formula & symmetry & theory & remark & result & measured \\
\hline
rhombohedral NiAl$_{2}$GeO$_{6}$ & #146 & r²SCAN+U & - & P$_{s}$ 119 μC cm⁻²; switching energy barrier ΔE (upper limit) 266 meV atom⁻¹; upper bound on the polar well depth 78.1 meV atom⁻¹; upper bound on the ideal switching field 138 MV/cm; energy difference ΔE (non-polar reference minus polar structure) 78.1 meV atom⁻¹ & - \\
Sr3GeSe4 & Pmn21 & r²SCAN+rVV10 & - & P$_{s}$ 14.5 μC cm⁻²; switching energy barrier ΔE (upper limit) 18.5 meV atom⁻¹; upper bound on the polar well depth 18.5 meV atom⁻¹; upper bound on the ideal switching field 12.1 MV/cm; energy difference ΔE (non-polar reference minus polar structure) 18.5 meV atom⁻¹ & - \\
SiO2 & Cmc21 & r2SCAN & - & P$_{s}$ 0.0 μC cm⁻²; switching energy barrier ΔE (upper limit) 6.7 meV atom⁻¹; upper bound on the polar well depth 6.7 meV atom⁻¹; energy difference ΔE (non-polar reference minus polar structure) 6.7 meV atom⁻¹ & - \\
triclinic Sr$_{3}$IrO$_{6}$ & #1 & r2SCAN & - & P$_{s}$ 8.0 μC cm⁻²; switching energy barrier ΔE (upper limit) 13.1 meV atom⁻¹; upper bound on the polar well depth 2.1 meV atom⁻¹; upper bound on the ideal switching field 85.9 MV/cm; energy difference ΔE (non-polar reference minus polar structure) 2.1 meV atom⁻¹ & - \\
orthorhombic Nb(O$_{2}$)F$_{5}$ & #44 & r²SCAN+rVV10 & - & P$_{s}$ 19.9 μC cm⁻²; switching energy barrier ΔE (upper limit) 8.9 meV atom⁻¹; upper bound on the polar well depth 8.9 meV atom⁻¹; upper bound on the ideal switching field 7.4 MV/cm; energy difference ΔE (non-polar reference minus polar structure) 8.9 meV atom⁻¹ & - \\
orthorhombic LaMg$_{2}$TaN$_{4}$ & #31 & r2SCAN & - & P$_{s}$ 93.8 μC cm⁻²; switching energy barrier ΔE (upper limit) 80.2 meV atom⁻¹; upper bound on the polar well depth 80.2 meV atom⁻¹; upper bound on the ideal switching field 27.0 MV/cm; energy difference ΔE (non-polar reference minus polar structure) 80.2 meV atom⁻¹ & - \\
orthorhombic SnO (tin monoxide) & #64 & r²SCAN+rVV10 & - & P$_{s}$ 0.0 μC cm⁻² & - \\
rhombohedral BiFeO3 & R3c & r²SCAN+U & - & P$_{s}$ 104 μC cm⁻²; switching energy barrier ΔE (upper limit) 61.8 meV atom⁻¹; upper bound on the polar well depth 61.8 meV atom⁻¹; upper bound on the ideal switching field 11.6 MV/cm; energy difference ΔE (non-polar reference minus polar structure) 61.8 meV atom⁻¹ & spontaneous polarisation = 100 μC/cm² \\
orthorhombic Ba$_{5}$Ru$_{2}$O$_{10}$ & #20 & r2SCAN & - & P$_{s}$ 0.0 μC cm⁻² & - \\
orthorhombic Nd$_{4}$O$_{4}$Se$_{3}$ & #38 & r2SCAN & 4f levels left out & P$_{s}$ 4.4 μC cm⁻²; switching energy barrier ΔE (upper limit) 4.5 meV atom⁻¹; upper bound on the polar well depth 4.5 meV atom⁻¹; upper bound on the ideal switching field 14.2 MV/cm; energy difference ΔE (non-polar reference minus polar structure) 4.5 meV atom⁻¹ & - \\
orthorhombic CaTi$_{2}$O$_{2}$(PO$_{4}$)$_{2}$ & #43 & r2SCAN & - & P$_{s}$ 13.7 μC cm⁻²; switching energy barrier ΔE (upper limit) 4.3 meV atom⁻¹; upper bound on the polar well depth 4.3 meV atom⁻¹; upper bound on the ideal switching field 6.9 MV/cm; energy difference ΔE (non-polar reference minus polar structure) 4.3 meV atom⁻¹ & - \\
wurtzite cadmium oxide & - & r2SCAN & - & P$_{s}$ 59.3 μC cm⁻²; switching energy barrier ΔE (upper limit) 34.2 meV atom⁻¹; upper bound on the polar well depth -29.6 meV atom⁻¹; upper bound on the ideal switching field 11.6 MV/cm; energy difference ΔE (non-polar reference minus polar structure) -29.6 meV atom⁻¹ & - \\
orthorhombic CdBeO$_{2}$ & #33 & r2SCAN & - & P$_{s}$ 90.6 μC cm⁻²; switching energy barrier ΔE (upper limit) 148 meV atom⁻¹; upper bound on the polar well depth 148 meV atom⁻¹; upper bound on the ideal switching field 45.2 MV/cm; energy difference ΔE (non-polar reference minus polar structure) 148 meV atom⁻¹ & - \\
orthorhombic CaGaO(BO$_{3}$) & #37 & r2SCAN & - & P$_{s}$ 10.2 μC cm⁻²; switching energy barrier ΔE (upper limit) 3.8 meV atom⁻¹; upper bound on the polar well depth 3.8 meV atom⁻¹; upper bound on the ideal switching field 6.9 MV/cm; energy difference ΔE (non-polar reference minus polar structure) 3.8 meV atom⁻¹ & - \\
Ba2NbF8 & Cm & r2SCAN & - & P$_{s}$ 13.0 μC cm⁻²; switching energy barrier ΔE (upper limit) 18.7 meV atom⁻¹; upper bound on the polar well depth 1.2 meV atom⁻¹; upper bound on the ideal switching field 50.5 MV/cm; energy difference ΔE (non-polar reference minus polar structure) 1.2 meV atom⁻¹ & - \\
monoclinic lanthanum dititanate & - & r2SCAN & - & P$_{s}$ 28.7 μC cm⁻²; switching energy barrier ΔE (upper limit) 8.6 meV atom⁻¹; upper bound on the polar well depth 7.1 meV atom⁻¹; upper bound on the ideal switching field 12.2 MV/cm; energy difference ΔE (non-polar reference minus polar structure) 7.1 meV atom⁻¹ & spontaneous polarisation = 5 μC/cm² (single crystal, 298 K, loop not fully saturated, D-E hysteresis loop) \\